Computed values

We ran r2SCAN ΔSCF with a full core hole on the H₃C–Si–Si(O)(O)–NH₂ surface dimer under −1% strain and found that its O 1s chemical shift is -0.45 eV and its Si 2p chemical shift for the left atom is 0.52 eV.
When the H₃CO–Si(O)(O)–Si–OH dimer reconstruction is calculated with VASP (PBE, initial state), the O 1s chemical shift is -0.14 eV, the Si 2p chemical shift for the left atom is 1.28 eV and the Si 2p CLS (right atom) is 0.46 eV.
When the H₂N–Si–NH–Si(O)(O)–CH₃ dimer configuration (strain = −1%) is calculated with Quantum ESPRESSO (PBE, equivalent core), the O 1s chemical shift is 0.00 eV and the Si 2p CLS (right atom) is 3.40 eV.
We ran VASP (PBE, half hole) on F–Si–CH2–Si(O)–NH2 dimers at −1% strain and found that its O 1s chemical shift is -1.48 eV, its N 1s chemical shift is 0.17 eV, its Si 2p chemical shift for the left atom is 1.46 eV and its Si 2p CLS (right atom) is 1.31 eV.